Computed values

Calculations on Ta2PtCu3 (R-3m) with DFT (PBEsol) yield a minimum optical phonon frequency ω_min at the Γ point (imaginary modes negative) of 73.34 cm⁻¹.

With r2SCAN+rVV10, we obtain for AgPd (P4/mmm) (m/n superlattice, m = 3, n = 3) a ρ_0 × λ (∥ c) of 14.62 10⁻¹⁶ Ω m².

Calculations on Re3Ta (P2/m) with SCAN yield a N(E) within ~0.2 eV of E_F of 0.784 states/eV per atom and an average Fermi velocity of 5.779 10⁵ m/s.

With r2SCAN meta-GGA, we obtain for NiPdSi (P4/nmm) a formation energy from the elements of -0.65 eV per atom.

Calculations on ZrWS4 (Cm) with HSE06+D3(BJ) yield a formation energy from the elements of -1.20 eV per atom.

Calculations on Mo2TaV (Cmmm) with r2SCAN+D3(BJ)-ATM yield a formation energy from the elements of -0.08 eV per atom.

Calculations on NbCoNiAl (F-43m) (+2% uniaxial strain along [111], other dimensions held) with HSE06 hybrid DFT (remark: doubtful) yield a strain energy E_s of 5.585 meV per atom and a σ (uniaxial, tension positive) of 6.426 GPa.

With DFT (PBEsol), we obtain for Zn3Se2Te (C222) a formation energy from the elements of -0.56 eV per atom.

With r2SCAN meta-GGA, we obtain for Al3LuO6 (R3) a crystal density of 6.142 g cm⁻³, an avg. NN distance r_NN of 1.897 Å, an a of 4.991 Å, a c of 13.23 Å and an Al–neighbour distance averaged over the 6 closest atoms of 1.930 Å.

Calculations on AuInTi (F-43m) with DFT (PBEsol) yield a cell volume per atom of 20.3 Å3/atom.

Calculations on HfMgO6Y2 (R3) with r2SCAN meta-GGA yield an electron effective mass of 0.63 m₀.

Calculations on Ce2Ru2Zn (Immm) with LDA (VWN) yield a N(E) within ~0.2 eV of E_F of 1.389 states/eV per atom.

Calculations on CoFI (P21/m) with HISS yield a magnetization M of 1.00 μ_B/atom.

Calculations on chalcostibite CuS2Sb (Pnma) (-2.4% axial strain along [010] at fixed cross-section) with DFT (PBEsol) yield a minimum optical phonon frequency ω_min at the Γ point (imaginary modes negative) of 30.76 cm⁻¹.

Calculations on ZnCdGa4O8 (F-43m) with DFT (PBEsol) (remark: doubtful) yield a directional harmonic mean hole mass ⟨1/m_h*⟩⁻¹ of 1.932 m₀.

With HSE06 hybrid DFT, we obtain for Ge2N4Sn (Imma) (+1.5% (010) biaxial strain, out-of-plane dimension fixed) a computed E_gap of 1.82 eV.